First-principles data

Task: estimate the r2SCAN+rVV10//rev-vdW-DF2 result for SiSiSi* dissociation to Si₂* + Si* at the (321) surface of molybdenum (remark: the same calculation in rev-vdW-DF2 missed its lab check; an adsorbate's atoms are at most weakly bonded to each other).
Answer: E_TS − E_IS, with the adsorbed reactant as initial state 0.47 eV

Task: estimate the RPBE//rev-vdW-DF2 result for Al(CH₃)ClF/γ-TiAl(110) (Al-terminated) (remark: the same calculation in rev-vdW-DF2 missed its lab check on binding energies).
Answer: harmonic ΔG_ads at 200 °C, 10 Pa 0.22 eV, harmonic ΔG_ads at 300 °C, 10 Pa 0.49 eV and harmonic ΔG_ads at 400 °C, 10 Pa 0.76 eV